Relaxed structures from a DFT study of a Si vacancy near the interface of SiO2 on Si0.5Ge0.5(001) strained to Si

They can include metastable forms and reference structures, such as a clean host or a free molecule. Learned potentials proposed many of the starting structures, and made any amorphous part.

A periodic cell (Ge44H6O69Si88), relaxed in r2SCAN:
207
Lattice="10.8886 0 0 0 10.8886 0 0.5626 0.159 30.5215" pbc="T T T"
O 2.894 8.142 0.147
O 8.383 2.659 0.245
Si 4.39 4.052 0.589
Si 1.745 7.052 0.608
Si 3.971 9.3 0.628
Si 1.319 1.211 0.655
Si 7.304 1.513 0.749
Si 7.498 7.335 0.739
Si 9.179 9.054 0.704
Si 9.449 3.75 0.884
Si 2.811 5.334 1.851
Ge 5.7 2.735 2.03
Si 8.284 5.478 1.984
Ge 0.145 8.184 1.957
Ge 5.624 8.199 1.951
Si 2.806 10.865 1.974
Si 8.292 10.779 2.078
Ge 0.085 2.553 2.181
Ge 4.179 6.736 3.292
Ge 4.182 1.369 3.357
Si 1.499 4.053 3.369
Si 6.968 4.147 3.444
Ge 9.673 6.781 3.419
Si 1.465 9.549 3.405
Si 6.866 9.55 3.464
Ge 9.575 1.23 3.565
Si 2.835 8.161 4.716
Si 2.846 2.759 4.778
Si 8.267 2.756 4.83
Ge 0.127 5.375 4.825
Ge 5.511 5.418 4.822
Si 8.269 8.192 4.784
Ge 0.108 10.786 4.923
Ge 5.497 10.881 4.855
Ge 1.485 1.392 6.206
Ge 6.896 1.409 6.231
Si 4.128 4.093 6.229
Si 9.597 4.072 6.234
Ge 1.5 6.822 6.189
Ge 6.907 6.837 6.198
Si 4.099 9.505 6.197
Si 9.552 9.492 6.268
Ge 5.508 2.782 7.645
Ge 10.974 2.754 7.647
Si 2.791 5.438 7.625
Si 8.223 5.425 7.587
Ge 5.506 8.217 7.625
Ge 10.964 8.172 7.63
Si 2.767 10.856 7.596
Si 8.216 10.885 7.627
Ge 4.083 1.371 8.986
Si 1.452 4.112 9.037
Si 6.889 4.138 9.031
Ge 4.102 6.837 9.05
Ge 9.538 6.798 9.009
Si 1.419 9.557 9.025
Si 6.861 9.582 9.036
Ge 9.541 1.383 9.051
Si 2.786 2.76 10.415
Si 8.199 2.805 10.441
Ge 10.914 5.421 10.421
Si 2.746 8.246 10.441
Si 8.205 8.217 10.389
Ge 5.439 10.912 10.428
Ge 5.497 5.448 10.457
Ge 10.925 10.876 10.456
Ge 1.446 1.4 11.837
Ge 6.779 1.468 11.823
Si 4.101 4.092 11.837
Ge 1.381 6.842 11.813
Ge 6.857 6.897 11.845
Si 9.499 9.534 11.821
Si 9.535 4.128 11.857
Si 4.043 9.62 11.855
Si 8.09 10.897 13.116
Ge 10.937 2.78 13.222
Si 2.736 5.434 13.162
Si 8.196 5.506 13.234
Ge 5.421 8.286 13.227
Ge 10.872 8.208 13.252
Si 2.716 10.925 13.327
Ge 5.421 2.815 13.369
Ge 9.462 1.33 14.463
Si 1.424 4.15 14.606
Ge 3.952 6.912 14.564
Si 6.736 9.702 14.626
Si 6.883 4.225 14.674
Ge 9.467 6.867 14.727
Si 1.404 9.478 14.662
Ge 3.981 1.452 14.845
Si 10.791 10.809 15.821
Si 8.295 2.821 15.909
Ge 11.002 5.513 16.023
Ge 5.523 5.706 15.992
Si 8.1 8.394 16.018
Si 2.862 8.352 16.145
Ge 5.493 0.163 16.23
Si 2.843 3.095 16.198
O 0.878 1.026 16.54
Ge 6.115 7.73 17.104
Si 9.944 3.781 17.245
Si 7.196 1.411 17.368
Si 3.968 4.717 17.393
Si 1.615 6.75 17.389
Si 9.25 9.941 17.351
Si 0.638 2.119 17.713
O 2.143 2.74 17.694
O 8.278 0.272 17.874
O 2.806 5.742 17.948
Si 4.789 9.561 17.977
H 9.416 4.241 18.55
O 6.7 2.299 18.652
O 4.735 4.094 18.688
O 0.633 7.171 18.65
O 9.834 9.219 18.696
H 3.508 9.297 18.677
O 11.13 1.28 19.032
O 5.662 10.226 19.251
Si 6.114 3.618 19.379
O 7.206 4.833 19.368
Si 10.274 7.844 19.433
O 8.929 6.894 19.493
Si 7.652 6.161 20.192
O 6.287 7.088 20.296
Si 10.964 1.362 20.631
Si 5.663 10.514 20.839
O 5.751 3.236 20.899
O 10.832 8.247 20.906
O 9.399 1.447 21.05
O 0.84 2.705 21.072
O 7.096 0.193 21.295
O 4.638 0.804 21.27
O 0.652 10.858 21.252
O 3.783 6.981 21.547
Si 5.322 7.528 21.562
O 5.285 9.139 21.62
O 1.884 5.088 21.738
O 8.098 5.787 21.698
Si 4.79 2.32 21.829
O 3.309 2.905 21.896
Si 10.793 9.55 21.874
Si 8.508 0.461 21.98
Si 1.819 3.486 22.084
O 9.235 9.91 22.103
Si 2.794 6.157 22.549
O 6.004 6.867 22.873
Si 7.359 6.01 23.121
O 5.506 2.376 23.28
O 0.555 9.256 23.31
O 8.401 1.123 23.443
O 1.201 3.203 23.547
O 1.889 7.085 23.514
O 3.708 5.273 23.56
O 7.069 4.553 23.742
O 8.264 6.956 24.05
H 1.596 3.607 24.328
Si 6.213 3.333 24.375
Si 1.004 8.132 24.369
Si 8.13 1.152 25.027
Si 3.917 5.074 25.139
O 10.615 7.429 25.071
O 7.137 2.399 25.314
O 5.088 3.994 25.319
Si 9.07 7.14 25.428
O 1.852 8.819 25.549
O 7.456 10.629 25.455
O 9.502 1.43 25.845
O 2.561 4.413 25.76
O 4.25 6.484 25.829
O 8.92 5.699 26.157
O 5.823 8.6 26.183
O 8.432 8.342 26.334
Si 7.203 9.408 26.487
O 0.885 2.622 26.646
H 3.114 10.717 26.612
Si 4.798 7.56 26.902
Si 2.433 9.456 26.92
Si 10.285 2.124 27.075
Si 2.126 3.558 27.074
O 3.533 8.385 27.498
O 3.347 2.65 27.598
O 9.488 3.461 27.56
Si 9.141 5.048 27.613
O 5.579 4.055 27.934
O 5.605 6.733 28.044
O 1.235 9.772 27.985
O 7.061 10.078 27.965
O 10.453 0.989 28.223
O 5.467 1.353 28.208
O 1.773 4.613 28.234
O 10.36 5.918 28.248
Si 4.725 2.771 28.432
O 7.809 5.266 28.492
Si 6.21 5.362 28.659
Si 6.253 0.16 28.982
Si 11.152 10.617 28.98
Si 0.732 5.444 29.138
O 10.032 9.64 29.642
O 1.53 6.687 29.778
H 7.72 7.3 29.834
O 5.18 10.161 29.815
O 7.312 0.893 29.95
O 4.451 3.086 30.007
H 2.428 2.343 30.225
O 11.014 4.45 30.242
O 5.826 5.31 30.238
O 1.082 0.27 30.261

A periodic cell (Ge44H6O69Si88, charge -1, net moment 1 μB), relaxed in r2SCAN:
207
Lattice="10.8886 0 0 0 10.8886 0 0.5626 0.159 30.5215" pbc="T T T"
O 2.904 8.164 0.139
O 8.385 2.68 0.237
Si 1.336 1.207 0.648
Si 4.395 4.074 0.595
Si 1.755 7.077 0.606
Si 3.98 9.319 0.629
Si 7.31 1.53 0.741
Si 7.511 7.343 0.741
Si 9.188 9.058 0.71
Si 9.443 3.77 0.893
Si 2.82 5.357 1.846
Ge 5.638 8.213 1.94
Ge 5.709 2.749 2.024
Si 8.286 5.489 1.996
Ge 0.158 8.198 1.96
Si 2.824 10.88 1.978
Si 8.305 10.795 2.063
Ge 0.102 2.566 2.158
Ge 4.197 6.754 3.283
Ge 4.201 1.382 3.356
Si 1.513 4.064 3.354
Si 6.974 4.155 3.446
Ge 9.691 6.79 3.417
Si 1.481 9.562 3.405
Si 6.885 9.563 3.449
Ge 9.594 1.243 3.547
Si 2.861 8.178 4.71
Si 2.861 2.774 4.764
Si 8.287 2.766 4.819
Ge 0.15 5.383 4.816
Ge 5.523 5.432 4.816
Si 8.289 8.207 4.769
Ge 5.524 10.893 4.841
Ge 0.123 10.805 4.912
Ge 1.503 1.409 6.192
Ge 6.923 1.413 6.219
Si 4.145 4.1 6.218
Si 9.62 4.08 6.22
Ge 1.538 6.823 6.17
Ge 6.929 6.852 6.178
Si 4.129 9.525 6.187
Si 9.576 9.498 6.254
Ge 5.531 2.787 7.624
Ge 10.996 2.766 7.638
Si 2.815 5.439 7.622
Si 8.25 5.443 7.56
Ge 5.532 8.226 7.607
Ge 11.011 8.182 7.595
Si 2.802 10.887 7.577
Si 8.242 10.888 7.614
Ge 4.102 1.403 8.989
Ge 9.57 1.384 9.032
Si 1.475 4.114 9.04
Si 6.912 4.152 8.991
Ge 4.131 6.847 9.031
Ge 9.598 6.8 8.964
Si 1.468 9.57 8.986
Si 6.888 9.582 9.021
Si 8.284 8.223 10.33
Si 2.813 2.792 10.447
Si 8.22 2.819 10.393
Ge 10.944 5.431 10.415
Ge 5.527 5.454 10.425
Si 2.776 8.259 10.416
Ge 5.446 10.907 10.404
Ge 10.989 10.885 10.417
Ge 6.783 1.495 11.748
Ge 6.968 6.866 11.749
Si 9.569 4.106 11.83
Ge 1.413 6.867 11.797
Si 9.576 9.542 11.769
Ge 1.491 1.372 11.852
Si 4.11 4.173 11.861
Si 4.072 9.602 11.854
Si 8.163 10.947 12.976
Ge 5.588 8.294 13.091
Ge 10.981 2.787 13.215
Si 8.221 5.451 13.203
Si 2.797 5.586 13.226
Ge 10.882 8.179 13.249
Ge 5.417 2.808 13.308
Si 2.737 10.879 13.375
Ge 9.437 1.347 14.421
Si 6.907 9.722 14.455
Si 1.471 4.184 14.579
Si 6.867 4.163 14.625
Ge 4.246 6.999 14.575
Ge 9.455 6.846 14.693
Si 1.305 9.499 14.722
Ge 4.017 1.45 14.82
Si 8.22 2.756 15.839
Si 10.638 10.806 15.837
Si 8 8.306 15.909
Ge 10.953 5.448 15.994
Ge 5.669 5.679 15.973
Ge 5.431 10.794 16.019
Si 2.836 3.082 16.176
Si 4.462 8.615 16.444
O 0.76 1.025 16.512
Si 2.189 8.736 16.803
Si 9.834 3.729 17.202
Si 4.016 4.713 17.29
Si 9.143 9.747 17.315
Si 1.468 6.609 17.522
Ge 6.371 7.465 17.484
O 2.073 2.733 17.641
Si 0.565 2.122 17.68
H 1.698 9.719 17.82
O 2.826 5.732 17.853
O 8.096 10.851 17.995
Si 6.562 0.527 18.08
O 6.581 2.119 18.515
H 9.337 4.259 18.488
O 4.719 4.041 18.613
O 9.828 8.942 18.581
O 0.509 6.785 18.86
O 11.082 1.301 19.026
Si 6.036 3.435 19.309
O 5.774 10.627 19.291
O 7.199 4.573 19.438
Si 10.17 7.643 19.483
O 8.824 6.731 19.627
Si 7.529 5.953 20.231
O 6.116 6.772 20.378
Si 10.903 1.321 20.617
O 5.609 3.022 20.809
O 10.715 8.188 20.924
Si 5.647 10.544 20.899
O 9.333 1.385 21.046
O 0.775 2.64 21.138
O 0.585 10.797 21.201
O 5.27 9.054 21.384
O 4.53 0.682 21.467
O 7.021 0.179 21.554
O 3.681 6.977 21.622
Si 5.241 7.451 21.559
O 1.829 5.027 21.804
O 7.955 5.638 21.772
Si 4.705 2.239 21.886
Si 10.746 9.501 21.863
O 3.233 2.837 22.012
Si 8.499 0.45 22.074
Si 1.741 3.426 22.153
O 9.212 9.895 22.195
Si 2.732 6.105 22.607
O 5.944 6.949 22.938
Si 7.263 6.025 23.174
O 5.509 2.396 23.285
O 0.587 9.215 23.267
O 8.492 1.175 23.513
O 1.103 3.172 23.615
O 3.69 5.236 23.592
O 1.827 6.995 23.605
O 6.933 4.631 23.913
O 8.235 6.965 24.047
Si 6.142 3.326 24.437
H 1.485 3.608 24.384
Si 0.975 8.125 24.379
Si 8.119 1.169 25.074
O 10.565 7.487 25.098
Si 3.87 5.042 25.173
O 7.102 2.398 25.349
O 4.956 3.879 25.379
Si 9.028 7.152 25.429
O 7.433 10.632 25.446
O 1.833 8.837 25.54
O 2.481 4.46 25.798
O 4.275 6.443 25.849
O 9.46 1.43 25.944
O 8.909 5.707 26.159
O 5.776 8.623 26.188
O 8.375 8.337 26.348
Si 7.165 9.42 26.485
H 3.133 10.7 26.619
O 0.869 2.623 26.693
Si 4.781 7.554 26.907
Si 2.421 9.453 26.916
Si 10.269 2.141 27.142
Si 2.101 3.575 27.108
O 3.495 8.354 27.492
O 3.347 2.684 27.599
O 9.486 3.492 27.604
Si 9.143 5.08 27.622
O 5.596 4.084 27.942
O 1.224 9.794 27.973
O 7.04 10.102 27.957
O 5.607 6.762 28.061
O 5.462 1.384 28.206
O 10.375 5.955 28.228
O 10.456 1.018 28.296
O 1.768 4.613 28.286
Si 4.726 2.805 28.432
O 7.818 5.309 28.506
Si 6.219 5.392 28.673
Si 6.245 0.189 28.98
Si 11.157 10.618 29.002
Si 0.726 5.483 29.15
O 10.037 9.63 29.64
O 1.533 6.727 29.772
H 7.744 7.315 29.833
O 5.172 10.192 29.81
O 7.315 0.918 29.936
O 4.446 3.12 30.005
H 2.43 2.308 30.179
O 5.836 5.333 30.249
O 1.103 0.231 30.288
O 10.983 4.514 30.254

A periodic cell (Ge44H6O69Si88, charge -2), relaxed in r2SCAN:
207
Lattice="10.8886 0 0 0 10.8886 0 0.5626 0.159 30.5215" pbc="T T T"
O 2.893 8.149 0.143
O 8.39 2.662 0.239
Si 4.391 4.08 0.608
Si 1.738 7.063 0.608
Si 3.972 9.304 0.629
Si 1.325 1.211 0.671
Si 7.306 1.52 0.747
Si 7.501 7.336 0.745
Si 9.17 9.062 0.717
Si 9.459 3.754 0.876
Si 2.809 5.351 1.86
Ge 5.715 2.754 2.031
Si 8.299 5.481 1.983
Ge 0.148 8.198 1.958
Ge 5.627 8.204 1.952
Si 2.822 10.872 1.98
Si 8.293 10.79 2.084
Ge 0.096 2.566 2.183
Ge 4.187 6.744 3.3
Ge 4.201 1.378 3.36
Si 1.51 4.06 3.377
Si 6.989 4.152 3.45
Ge 9.689 6.784 3.421
Si 1.476 9.555 3.407
Si 6.875 9.554 3.467
Ge 9.587 1.236 3.566
Si 2.844 8.168 4.721
Si 2.861 2.763 4.779
Si 8.283 2.76 4.837
Ge 0.142 5.381 4.833
Ge 5.528 5.423 4.825
Si 8.284 8.195 4.784
Ge 0.123 10.793 4.925
Ge 5.515 10.888 4.861
Ge 1.503 1.396 6.209
Ge 6.915 1.412 6.241
Si 4.146 4.093 6.232
Si 9.614 4.073 6.24
Ge 1.518 6.826 6.197
Ge 6.929 6.841 6.2
Si 4.114 9.509 6.196
Si 9.569 9.494 6.27
Si 2.813 5.439 7.631
Si 8.243 5.426 7.592
Ge 5.521 8.217 7.62
Ge 10.982 8.176 7.635
Si 2.794 10.862 7.594
Si 8.238 10.885 7.635
Ge 5.526 2.786 7.654
Ge 10.989 2.752 7.651
Ge 4.104 1.373 8.998
Si 1.469 4.11 9.039
Si 6.914 4.137 9.041
Ge 9.559 6.796 9.015
Si 1.457 9.556 9.016
Si 6.868 9.584 9.032
Ge 9.566 1.378 9.063
Ge 4.139 6.826 9.052
Si 2.806 2.767 10.423
Ge 10.937 5.417 10.427
Si 2.791 8.248 10.428
Si 8.2 8.207 10.376
Ge 5.468 10.921 10.441
Si 8.219 2.8 10.453
Ge 5.528 5.441 10.48
Ge 10.968 10.868 10.454
Ge 1.478 1.399 11.847
Ge 6.808 1.472 11.849
Ge 1.439 6.835 11.788
Si 9.5 9.538 11.771
Si 4.132 4.073 11.859
Si 9.549 4.131 11.87
Ge 6.885 6.893 11.874
Si 4.078 9.613 11.865
Si 8.116 10.869 13.111
Ge 10.958 2.78 13.222
Si 2.792 5.453 13.174
Ge 10.842 8.159 13.152
Si 8.213 5.488 13.277
Ge 5.473 8.314 13.253
Si 2.771 10.936 13.337
Ge 5.437 2.793 13.414
Ge 9.459 1.345 14.454
Si 1.299 9.508 14.508
Si 1.484 4.131 14.588
Ge 4.072 6.876 14.59
Si 6.846 4.256 14.731
Ge 9.514 6.879 14.729
Si 6.833 9.68 14.66
Ge 4.08 1.361 14.934
Si 10.79 10.824 15.804
Si 8.247 2.786 15.907
Si 2.606 8.211 15.923
Ge 11.014 5.451 16.002
Si 8.133 8.338 16.04
Ge 5.654 5.85 16.11
Si 2.911 3.082 16.178
Ge 5.521 10.832 16.34
O 0.934 0.998 16.515
H 3.489 9.218 16.588
Si 9.928 3.733 17.21
Si 9.298 9.897 17.32
Si 7.193 1.321 17.37
Si 4.056 4.723 17.352
Si 1.609 6.66 17.396
Si 0.665 2.108 17.669
O 2.152 2.765 17.654
Ge 6.652 7.457 17.663
O 8.342 0.24 17.871
O 2.856 5.722 17.912
Si 4.952 9.286 18.247
H 9.438 4.215 18.524
O 6.721 2.241 18.648
O 4.735 4.017 18.657
O 0.701 7.131 18.669
O 9.946 9.213 18.663
O 11.169 1.299 19.016
Si 6.127 3.575 19.356
O 7.192 4.783 19.368
Si 10.332 7.829 19.426
O 5.832 10.142 19.449
O 9.039 6.879 19.531
Si 7.483 6.327 19.905
O 6.007 7.049 20.378
Si 10.933 1.368 20.602
O 5.736 3.173 20.873
O 10.935 8.27 20.886
O 9.354 1.395 20.995
Si 5.657 10.482 21.002
O 0.742 2.73 21.097
O 4.589 0.776 21.329
O 0.656 10.898 21.264
O 7.943 5.98 21.508
O 7.032 0.213 21.583
O 3.617 7.074 21.695
Si 5.189 7.533 21.679
Si 4.741 2.317 21.802
O 3.26 2.923 21.804
O 1.784 5.088 21.786
O 5.227 9.147 21.824
Si 10.83 9.557 21.846
Si 8.539 0.436 22.017
Si 1.774 3.474 22.076
O 9.258 9.877 22.073
Si 2.672 6.152 22.619
Si 7.316 6.036 22.964
O 5.893 6.833 22.973
O 5.399 2.437 23.289
O 0.585 9.273 23.297
O 8.602 1.103 23.491
O 1.24 3.136 23.567
O 7.129 4.527 23.554
O 3.623 5.242 23.576
O 1.756 6.999 23.649
O 8.248 6.915 23.966
Si 6.241 3.396 24.278
H 1.691 3.528 24.321
Si 0.933 8.159 24.397
Si 8.14 1.173 25.021
Si 3.935 5.09 25.134
O 10.512 7.545 25.112
O 7.159 2.442 25.216
O 5.221 4.149 25.287
Si 8.973 7.153 25.366
O 7.388 10.675 25.431
O 1.793 8.852 25.573
O 2.641 4.33 25.78
O 4.152 6.522 25.838
O 9.448 1.415 25.953
O 8.886 5.726 26.145
O 5.7 8.677 26.184
O 8.283 8.331 26.272
Si 7.112 9.445 26.446
H 3.085 10.736 26.628
O 0.854 2.635 26.67
Si 4.718 7.595 26.898
Si 2.382 9.486 26.934
Si 10.255 2.156 27.128
Si 2.111 3.553 27.092
O 3.459 8.403 27.533
O 9.467 3.508 27.581
Si 9.099 5.091 27.603
O 3.284 2.623 27.691
O 5.49 4.084 27.941
O 7.029 10.104 27.939
O 5.554 6.764 28.023
O 1.191 9.825 27.998
O 5.456 1.381 28.228
O 1.737 4.668 28.19
O 10.445 1.061 28.313
O 10.306 5.956 28.275
Si 4.687 2.78 28.472
O 7.747 5.287 28.462
Si 6.151 5.392 28.64
Si 6.244 0.175 28.98
Si 11.127 10.652 29.02
Si 0.702 5.469 29.127
O 10.002 9.662 29.652
O 1.509 6.7 29.782
H 7.73 7.299 29.837
O 5.176 10.171 29.814
O 7.314 0.896 29.946
O 4.449 3.091 30.051
H 2.414 2.316 30.205
O 11.018 4.445 30.222
O 5.79 5.343 30.226
O 1.067 0.25 30.315

A periodic cell (Ge44H6O69Si88), relaxed in HSE06:
207
Lattice="10.8886 0 0 0 10.8886 0 0.5626 0.159 30.5215" pbc="T T T"
O 2.922 8.142 0.173
O 8.397 2.668 0.26
Si 4.402 4.079 0.593
Si 1.772 7.058 0.629
Si 1.362 1.175 0.679
Si 9.2 9.062 0.707
Si 3.995 9.298 0.652
Si 7.317 1.523 0.752
Si 7.528 7.333 0.754
Si 9.475 3.75 0.886
Si 2.832 5.342 1.868
Ge 5.706 2.736 2.025
Si 8.306 5.471 1.991
Ge 0.159 8.184 1.964
Ge 5.649 8.188 1.961
Si 2.832 10.845 2.01
Si 8.3 10.777 2.075
Ge 0.112 2.538 2.174
Ge 4.197 6.734 3.303
Ge 4.205 1.365 3.368
Si 1.519 4.041 3.368
Si 6.981 4.139 3.439
Ge 9.691 6.774 3.423
Si 1.478 9.534 3.421
Si 6.885 9.544 3.467
Ge 9.59 1.221 3.558
Si 2.842 8.143 4.723
Si 2.855 2.745 4.778
Si 8.272 2.74 4.82
Ge 0.138 5.353 4.822
Ge 5.521 5.399 4.819
Si 8.28 8.178 4.781
Ge 0.11 10.769 4.922
Ge 5.512 10.868 4.858
Ge 1.492 1.372 6.198
Ge 6.91 1.392 6.233
Si 9.599 4.049 6.224
Si 4.135 4.074 6.225
Ge 1.508 6.796 6.189
Ge 6.918 6.815 6.188
Si 4.105 9.489 6.189
Si 9.557 9.472 6.266
Ge 10.968 2.722 7.632
Ge 5.508 2.759 7.639
Si 2.794 5.407 7.621
Si 8.221 5.393 7.575
Ge 10.963 8.141 7.622
Ge 5.506 8.188 7.605
Si 2.77 10.829 7.583
Si 8.222 10.857 7.624
Ge 4.079 1.345 8.976
Ge 9.546 1.35 9.048
Si 1.447 4.075 9.017
Si 6.889 4.11 9.024
Ge 4.106 6.81 9.036
Ge 9.53 6.764 8.995
Si 1.426 9.525 9.005
Si 6.855 9.546 9.013
Si 2.761 2.719 10.4
Si 8.191 2.766 10.426
Ge 5.491 5.42 10.448
Ge 10.902 5.373 10.395
Si 2.746 8.215 10.421
Si 8.182 8.173 10.366
Ge 10.936 10.832 10.443
Ge 5.437 10.873 10.4
Ge 1.432 1.36 11.844
Ge 6.777 1.408 11.801
Si 4.086 4.046 11.802
Si 9.525 4.086 11.835
Ge 1.378 6.798 11.773
Ge 6.849 6.86 11.848
Si 9.492 9.48 11.777
Si 4.033 9.594 11.832
Si 2.698 5.368 13.125
Si 8.128 10.853 13.081
Ge 10.88 2.712 13.218
Si 8.179 5.439 13.215
Ge 10.835 8.129 13.199
Ge 5.411 8.279 13.214
Ge 5.411 2.771 13.311
Si 2.733 10.894 13.324
Ge 9.365 1.337 14.508
Ge 3.937 6.846 14.499
Si 1.382 4.088 14.566
Si 6.924 4.076 14.623
Si 1.301 9.481 14.575
Si 6.779 9.678 14.597
Ge 9.474 6.778 14.707
Ge 4.01 1.429 14.836
Ge 5.529 5.565 15.849
Si 10.724 10.79 15.8
Si 7.942 2.511 16.024
Ge 10.878 5.312 16.036
Si 2.551 8.113 16.006
Si 8.137 8.337 15.973
Si 2.786 3.042 16.153
Ge 5.5 10.966 16.201
O 0.879 0.894 16.582
Ge 6.131 7.58 16.885
Si 9.713 3.56 17.15
Si 4.291 9.12 17.174
Si 3.973 4.636 17.304
Si 1.503 6.516 17.408
Si 9.257 9.851 17.352
O 2.022 2.758 17.62
Si 0.55 2.062 17.664
O 2.828 5.664 17.893
O 8.285 0.106 18
Si 6.787 0.761 18.115
H 9.363 4.094 18.49
O 4.795 4.007 18.552
O 9.958 9.078 18.599
H 3.977 9.262 18.616
O 0.647 6.978 18.727
O 6.749 2.237 18.825
O 11.102 1.312 19.049
O 6.061 10.7 19.275
Si 6.097 3.594 19.402
O 7.206 4.788 19.4
Si 10.306 7.75 19.442
O 8.937 6.849 19.506
Si 7.646 6.133 20.191
O 6.287 7.064 20.229
Si 10.968 1.383 20.643
O 5.575 3.369 20.907
O 10.851 8.239 20.892
Si 5.771 10.679 20.86
O 9.41 1.449 21.101
O 0.848 2.72 21.096
O 0.669 10.866 21.222
O 4.655 0.883 21.28
O 5.288 9.208 21.335
O 3.807 7.039 21.536
Si 5.339 7.602 21.462
O 7.084 0.262 21.654
O 1.958 5.103 21.727
O 8.076 5.814 21.711
Si 10.83 9.553 21.844
Si 4.747 2.382 21.886
Si 8.589 0.48 22.107
O 3.244 2.857 22.11
Si 1.78 3.523 22.134
O 9.275 9.907 22.102
Si 2.841 6.192 22.542
O 6.048 7.054 22.812
Si 7.339 6.117 23.117
O 5.566 2.437 23.278
O 0.62 9.274 23.268
O 1.912 7.093 23.509
O 8.643 1.128 23.572
O 1.05 3.362 23.561
O 3.766 5.334 23.563
O 6.994 4.687 23.768
O 8.267 7.018 24.058
H 1.47 3.724 24.346
Si 1.034 8.16 24.347
Si 6.228 3.404 24.383
O 10.626 7.494 25.043
Si 8.171 1.202 25.1
Si 3.928 5.101 25.142
O 7.205 2.487 25.28
O 5.075 3.998 25.337
Si 9.089 7.207 25.424
O 1.872 8.85 25.53
O 7.416 10.706 25.487
O 2.56 4.451 25.745
O 4.267 6.501 25.845
O 9.479 1.433 26.014
O 8.969 5.776 26.175
O 5.838 8.617 26.198
O 8.448 8.418 26.316
Si 7.199 9.457 26.494
H 3.12 10.751 26.597
O 0.897 2.653 26.658
Si 4.803 7.585 26.912
Si 2.439 9.49 26.904
Si 2.133 3.601 27.065
Si 10.315 2.178 27.165
O 3.537 8.421 27.486
O 3.36 2.707 27.593
O 9.536 3.538 27.604
Si 9.165 5.119 27.63
O 5.613 4.069 27.95
O 1.235 9.811 27.961
O 7.047 10.105 27.977
O 5.588 6.753 28.064
O 5.447 1.375 28.242
O 1.762 4.657 28.213
O 10.533 1.074 28.332
O 10.365 5.985 28.299
Si 4.727 2.807 28.442
O 7.813 5.326 28.475
Si 6.219 5.39 28.666
Si 6.248 0.185 29.001
Si 11.191 10.636 29.008
Si 0.744 5.47 29.153
O 10.058 9.662 29.651
O 1.564 6.688 29.803
O 5.195 10.184 29.85
H 7.746 7.296 29.853
O 7.319 0.92 29.95
O 4.429 3.142 30.005
H 2.489 2.283 30.24
O 11.035 4.462 30.247
O 5.849 5.327 30.247
O 1.15 0.207 30.299
